DFT results

r2SCAN run on CuYZn [P-62m] finished: reflectance at 450 nm = 55 %, reflectance at 550 nm = 51 %, reflectance at 633 nm = 47 %, reflectance at 650 nm = 48 %
r2SCAN run on C2Ti3 [Fddd] finished: reflectance at 450 nm = 40 %, reflectance at 550 nm = 42 %, reflectance at 633 nm = 46 %, reflectance at 650 nm = 47 %
r2SCAN run on ZrAg9 [C2/m] finished: reflectance at 450 nm = 66 %, reflectance at 550 nm = 64 %, reflectance at 633 nm = 63 %, reflectance at 650 nm = 63 %
r2SCAN run on GaLa2Ni2 [Cmmm] finished: reflectance at 450 nm = 54 %, reflectance at 550 nm = 59 %, reflectance at 633 nm = 58 %, reflectance at 650 nm = 57 %